{"compound": "NbN", "space_group": "Fm-3m", "system": "under a constant hydrostatic pressure of 4 GPa, in tension along [111], other stresses relaxed, stress and strain counted from the hydrostatic state", "method": "r2SCAN", "remark": "in r2SCAN the structure is unstable, or nearly so, even before it's strained", "Nb-N bond length (most elongated bond of this type) under a tensile strain of 0% [Å]": 2.197, "Nb-N bond length (most elongated bond of this type) under a tensile strain of 1% [Å]": 2.198, "Nb-N bond length (most elongated bond of this type) under a tensile strain of 2.5% [Å]": 2.201, "Nb-N bond length (most elongated bond of this type) under a tensile strain of 5% [Å]": 2.207, "Nb-N bond length (most elongated bond of this type) under a tensile strain of 7.5% [Å]": 2.213, "Nb-N bond length (most elongated bond of this type) under a tensile strain of 10% [Å]": 2.220}